Calculated properties

Within DFT-r2SCAN, a disordered solid solution of InTaxNb1−xO4 (x = 0.35) (space group P2/c) is found to have a mean atomic volume of 12.1 Å^3/atom. Within r2SCAN+rVV10 with HSE06 band edges, a Cl dopant on an O site in O9Se2V2 (space group P21/c) (4e Wyckoff site, (x, y, z) = (0.06, 0.54, 0.84)) (remark: further charges may be stable) is found to have a N_unpaired (q = +1) of 0.00 and a N_unpaired (q = 0) of 1. Within r2SCAN on a learned potential's paths, Pt migration by the interstitial mechanism in Pt2Si (space group I4/mmm) (path: the easiest) is found to have a diffusion energy barrier of 1.03 eV. Within DFT-HSE06, a Br dopant on a Se site in Ra2Se3Sr (space group P-3m1) (on the 1b lattice site at 0, 0, 0.5) is found to have a (+1/0) thermodynamic transition level above the valence band edge of 2.92 eV and a (+1/0) thermodynamic transition level below the conduction band edge of 0.04 eV. Within DFT-r2SCAN, a (110)-oriented skutterudite LaRu4Sb12 surface (Sb-terminated, with 2 Sb beneath and, on the other side, terminated by 2 Sb, with Ru2Sb2 beneath) is found to have a mean surface energy γ of 1.05 J m⁻² and a mean surface stress (fxx + fyy)/2 (tension positive) of 0.2 N/m. Within r2SCAN+rVV10 with HSE06 band edges, Sb on Te's site in Na14Mg2Te9 (space group P-3) (site 6g at 0.05 0.69 0.66, in the growth that favours it most) is found to have a formation energy in the +3 charge state with the Fermi level at the valence band maximum of 0.19 eV, a formation energy in the +2 charge state with the Fermi level at the valence band maximum of 0.53 eV, a formation energy in the +1 charge state with the Fermi level at the valence band maximum of 0.66 eV, a formation energy in the 0 charge state with the Fermi level at the valence band maximum of 1.26 eV and a formation energy in the -1 charge state with the Fermi level at the valence band maximum of 2.80 eV. The (103) surface of V6O11 (space group P-1) (ending in 2 O over 2 O and 2 O) was studied in DFT-r2SCAN, where its vacuum work function equals 5.11 eV. Within DFT-r2SCAN, Sn migration by the interstitial mechanism in SiGe (space group F-43m) (ordered zinc-blende, charge 0) is found to have a three-dimensional migration energy of 1.19 eV. Within DFT-r2SCAN, CrRh2Se4 (space group C2/m) is found to have a net magnetization of 0.00 Bohr magnetons per atom. Within DFT-r2SCAN, a (22-1)-oriented beta-ruthenium tetraphosphide surface (space group P-1) (terminated by 2 P, with Ru3P8 beneath) is found to have a surface energy γ of 1.61 J m⁻². A neutral P vacancy in CuAu-ordered Ga2AsP (space group P-4m2) (P-rich) was studied in DFT-r2SCAN, where its formation energy before geometry optimization equals 4.35 eV. Interstitial K in K2UO4 (space group I4/mmm) was studied in r2SCAN with HSE06 band edges, where its zero-phonon energy for hole capture at a centre of charge 0 equals 2.81 eV, its relaxation energy E_rel (hole capture, initial charge 0) equals 0.35 eV, its emission peak energy for radiative hole capture in charge state 0 equals 2.46 eV and its emission bandwidth at room temperature for hole capture by a center of charge 0 equals 0.32 eV. The (001) surface of VO2 (space group Pbca) (ending in O over O and V) was studied in DFT-r2SCAN, where its vacuum work function equals 6.12 eV. When VO2 (P21/c) is measured, the work function is 4.81 eV. Within DFT-r2SCAN, an isolated Al impurity in Ca2Cu3Rh (space group R-3m) (remark: it replaces Cu; with a chemical potential of -0.16 eV for the replaced atom) is found to have an enthalpy of dissolution of the solute from its elemental form of -0.74 eV. Within DFT-r2SCAN, the (001) surface of VRh (space group P4/mmm) (ending in half a plane of Rh over V) is found to have an outward displacement of the outermost Rh atoms relative to the slab centre of -0.18 Å. Within DFT-HSE06, a (102)-oriented La2MoO6 surface (space group I-42m) (terminated by O (out of LaO), with La (out of LaO) and O beneath, from the bulk band edges) is found to have an E_vac − E_CBM of 2.17 eV.